Simulation summary

According to PBEsol, Ba2MgInAl6 (C222) has an electronic density of states near the Fermi level (within about 0.4 eV) of 0.289 states/eV per atom, a Voigt–Reuss–Hill shear modulus of 34.93 GPa, a Young's modulus (Voigt–Reuss–Hill average) of 85.06 GPa, a largest normal-mode wavenumber at the simulation cell's Brillouin-zone center of 338.8 cm^-1, an energy relative to the composition-weighted average of BaMgAl3 and BaInAl3 in their I-4m2 forms of -9.934 meV atom⁻¹ and a VRH Poisson's ratio of 0.217. At the r²SCAN+D3(BJ)-ATM level, Bi3SbS3Te3 (Pm) shows a calculated smallest direct gap of 0.686 eV.